First-principles data

With r2SCAN, we obtain for interstitial F next to an O-on-F substitution in α-calcium difluoride (most stable configuration of each charge state) (remark: the supercell may bias an open shell's anisotropy; not checked against measurements) a lowest of the three principal elastic dipole components, charge -1, Fermi level pinned to the VBM (positive = lattice dilation) of 4.5 eV, an intermediate principal value of the elastic dipole tensor (positive = expansive) for charge state -1, Fermi level at the VBM of 6.3 eV and a highest principal component of the elastic dipole tensor, P$_{max}$ (charge state -1, Fermi level at the valence band maximum, positive for expansion of the host) of 6.3 eV. Calculations on CN on SiCl-precovered (8.6 nm⁻²) Ni-terminated δ-Ni$_{2}$Si(100), b<a<c (supercell area of 1.05 nm²) with rev-vdW-DF2 (remark: the layer has a lower arrangement that the search missed) yield a net Bader charge of the adsorbate of -0.61 e, a change in surface work function after adsorption of 0.31 eV and a highest harmonic wavenumber of the adsorbate of 1936 cm^-1. Calculations on the reaction Co(Me-amd)2* → Co(CH3NC(CH2)NCH3)(Me-amd)* + H* on Si-terminated CoSi2(111) precovered with 8.1 Cl per nm² (1.49 nm² cell, Me-amd: N,N'-dimethylacetamidinate) with RPBE//rev-vdW-DF2 (remark: the surface itself rearranges) yield a TS energy vs. gas-phase reactant of 2.71 eV. Calculations on the nearest metal to an H on metal at interstitial H (charge -1) in amorphous In-Ga-Zn-O (In:Ga:Zn = 1:3:6) with HSE06 on r2SCAN geometries (remark: such values missed their lab check; a learned potential made the glass; some sites include a lasting rearrangement of the glass; most sites probably have a lower form) yield an absolute ⁷¹Ga C_Q (mean of 8 sites where that metal is Ga) of 19.7 MHz, an absolute ⁷¹Ga C_Q (lowest of 8 sites where that metal is Ga) of 13.2 MHz, an absolute ⁷¹Ga C_Q (highest of 8 sites where that metal is Ga) of 24.3 MHz and a 1σ scatter in the magnitude of C_Q(⁷¹Ga) over 8 sites occupied by Ga of 4.4 MHz. Calculations on the recoil ejection of O from the surface of surface obtained by adding 11.9 O atoms per nm² to bare Ru(0001) (topmost O, bonded to 3 Ru atoms of the slab, initial velocity along the outward normal, 0.76 nm² supercell, T = 0 K) with r2SCAN+rVV10 on r2SCAN geometries (remark: the same calculation in r2SCAN missed its lab check on differences between elements' cohesive energies) yield a neutral O removal energy at frozen geometry of 5.20 eV. Calculations on anatase-phase TiO$_{2}$ with antimony substituting for 4 of the titanium atoms and 1 titanium vacancy in 12 formula units (energetically preferred among sampled configurations, mechanically free, P1 structure, axes a ≤ b of the anatase parent cell) with PBEsol (remark: the same calculation in PBEsol on the r2SCAN+rVV10 structure missed its lab check) yield an electronic dielectric constant along a of 5.25, a clamped-ion permittivity along the b axis of 5.26 and an ε$_{∞}$ (E ∥ c) of 5.11. With PBEsol ΔSCF on HSE06 geometries, we obtain for an O atom (bonded to 1 Zn at 1.94 Å, 1 Ga at 1.99 Å and 1 In at 2.19 Å; 3.1 Å from the defect's centre; 2.7 Å into the amorphous In3GaZn2O8 from the interface) at an O vacancy with added N (charge -1; 0.1 Å into the amorphous In3GaZn2O8 from the interface) in a stack of a-Al$_{2}$O$_{3}$/a-In$_{3}$GaZn$_{2}$O$_{8}$ stack (remark: atoms' shifts narrowly missed their lab check; one small model of the interface) an O 1s BE shift vs. the same atom without the defect of -0.28 eV, an O 1s initial-state shift referenced to the same atom without the defect of -0.18 eV and a core-hole screening contribution to the O 1s shift with respect to the same atom in the absence of the defect of -0.10 eV. With r2SCAN, we obtain for interfacial B at coincident Ru(0001)/w-AlN(000-1) (N-terminated) (interfacial solute density of one atom per 0.76 nm², 4:3 surface cells in coincidence at 30°, AlN side strained by 0.5% and 0.5%) (remark: this method missed its lab check; an idealized interface, with no sites tried inside the AlN; includes a transfer of charge that parted faces wouldn't have) a ΔW$_{sep}$ per solute atom (Rice-Wang), solute on the AlN fracture surface, negative for embrittlement of -3.40 eV and a W$_{sep}$(segregated) − W$_{sep}$(clean) per unit area, solute on the AlN fracture surface of -0.72 J m-2. With rev-vdW-DF2, we obtain for the band of the antisymmetric Al-Cl stretch of Cl bonded to Al (mixed with the Al-O stretch of OH bonded to Al and Si; one mode per cell) at the reacting site after the step O-SiMe3* + AlCl3 → O-AlCl2* + SiMe3Cl (earlier: SiMe3(NMe2) binds at O-H and loses NMe2 as HNMe2) on low-cristobalite SiO$_{2}$(101) (single-silanol coverage: 4.9 nm⁻²) (1.6 nm² surface cell) (remark: such values missed their lab check in r2SCAN+rVV10; the product may have lower forms; less sure, as it couples to atoms that were held) a harmonic frequency ω of 539 cm^-1. With HSE06, we obtain for interstitial O near the interface of amorphous HfO2 on amorphous InGaZnO4 (0.7 Å into the amorphous InGaZnO4 from interface 2, bonded to 1 Hf + 1 In + 1 O at charge +1, bonded to 2 Hf + 1 In at charge -2) (remark: one site in one model; the defect moves or rebonds away from this site) a net spin moment of the cell at charge -2 of 0.00 Bohr magnetons, a shortest interatomic distance from the O atom to a bonded neighbour, In, charge state -2 of 2.057 Å and an IAO atomic charge of O for the defect in charge state -2 of -0.80 e. Calculations on an As interstitial defect in magnesium monoxide (1×10²⁰ cm⁻³ of defects in the -1 charge state, neglecting phonon-carrier scattering) with PBEsol (partly with r2SCAN force constants) + T-matrix and Boltzmann transport (remark: the same calculation in r2SCAN missed its lab check on dopants that give free carriers; the defect's scattering is probably a little low) yield a κ$_{L}$ (300 K, boundary MFP 20 nm) of 13.0 W/(m K), a κ$_{L}$ (300 K, boundary MFP 100 nm) of 17.9 W/(m K) and a κ$_{L}$ (300 K, boundary MFP 1000 nm) of 22.3 W/(m K). Calculations on a surface Zr atom (bonded to 6 O; 1.4 Å below the adsorbate-free surface's top heavy atom) beside intact adsorbed acetone on hydroxylated monoclinic ZrO2(-111), with 4.5 bridging OH per nm² (coverage 0.75 per nm²) with PBEsol ΔSCF on r2SCAN+rVV10 geometries (remark: its lab check passed, but had no case like this; its calibration, in a metal, may not carry over; a bond of the surface opens; less sure for a transition metal in a compound) yield a Zr 3d5/2 core ionization energy (relative to the vacuum level of the surface with no adsorbate, calibrated using one experimental peak) of 186.14 eV.